First-principles data

HSE06 with spin–orbit coupling run on CuAlCl4 (space group P-42c), electrons finished: maximum power factor per unit relaxation time (PF/τ) at 300 K = 2.6 ×10¹⁰ W/(m K² s), maximum power factor per unit relaxation time (PF/τ) at 600 K = 7.3 ×10¹⁰ W/(m K² s), maximum power factor per unit relaxation time (PF/τ) at 900 K = 13 ×10¹⁰ W/(m K² s)
r2SCAN meta-GGA run on Bi2 O6 Ti1 Zn1 (space group Amm2, #38) (remark: has imaginary modes; without LO-TO splitting) finished: ω_max(Γ) = 714 cm-1
r2SCAN meta-GGA run on O4 Pd1 Sc1 Zn1 (space group C2/c, #15), at 300 K finished: frequency below which phonons contribute 50% of κ_L in 100 nm grains = 88 cm-1, frequency below which phonons contribute 90% of κ_L in 100 nm grains = 218 cm-1
r2SCAN meta-GGA run on Bi1 Ca1 O3 (space group R3, #146) finished: energy above hull (E_hull) = 12 meV/atom, atomisation energy per atom = 4.58 eV/atom, density = 6.64 g cm⁻³, ΔH_f (incl. SOC) = -1.908 eV/atom
r2SCAN meta-GGA run on Na1 S4 Si1 Y1 (space group P2₁, #4) finished: mass-specific isochoric heat capacity at 298 K = 0.573 J g⁻¹ K⁻¹
r2SCAN+rVV10 run on Ca3 Sb4 Sr2 (space group P2₁/c, #14) finished: square root of the per-axis mean-square displacement (MSD) of Sr at 0 K = 0.048 Å, square root of the per-axis mean-square displacement (MSD) of Ca at 0 K = 0.055 Å, square root of the per-axis mean-square displacement (MSD) of Sb at 0 K = 0.041 Å
PBEsol with spin–orbit coupling run on Ba2 Bi1 (space group I4/mmm, #139) finished: ρ_a(300 K) = 130 μΩ cm, electrical resistivity along the c axis at 300 K = 1200 μΩ cm
r2SCAN with spin–orbit coupling run on Bi1 Ga1 O3 (space group R3c, #161), conduction electrons finished: Seebeck coefficient at 600 K and a carrier concentration of 1e+18 cm⁻³ = -638 μV/K, Seebeck coefficient at 600 K and a carrier concentration of 1e+19 cm⁻³ = -440 μV/K, Seebeck coefficient at 600 K and a carrier concentration of 1e+20 cm⁻³ = -247 μV/K, Seebeck coefficient at 600 K and a carrier concentration of 1e+21 cm⁻³ = -88 μV/K
r2SCAN meta-GGA run on Ca1 Ge1 O6 Se1 (space group P3̄1c, #163) finished: u_rms,∥c(Ca, 298 K) = 0.070 Å, u_rms,⊥c(Ca, 298 K) = 0.084 Å, u_rms,∥c(Ge, 298 K) = 0.075 Å, u_rms,⊥c(Ge, 298 K) = 0.056 Å, u_rms,∥c(Se, 298 K) = 0.067 Å, u_rms,⊥c(Se, 298 K) = 0.054 Å
r2SCAN meta-GGA run on Au2 In1 Sc1 (space group Fm3̄m, #225) finished: vibrational contribution to the free energy at 50 K = 17 meV/atom, vibrational contribution to the free energy at 100 K = 8 meV/atom, vibrational contribution to the free energy at 200 K = -24 meV/atom, vibrational contribution to the free energy at 298 K = -68 meV/atom, vibrational contribution to the free energy at 600 K = -246 meV/atom, vibrational contribution to the free energy at 1000 K = -543 meV/atom
r2SCAN meta-GGA run on Co1 Ge3 La1 (space group I4mm, #107) finished: Drude plasma frequency in the a direction = 3.4 eV, ħω_p,c = 3.7 eV
HSE06 hybrid DFT run on Mn1 O8 P2 Sr1 Zn1 (space group P1̄, #2) finished: ion-clamped dielectric constant = 2.85, index of refraction = 1.69, linear birefringence = 0.036, normal-incidence reflectance below the band gap = 0.066, optical polarizability = 14.5 Å³ per formula unit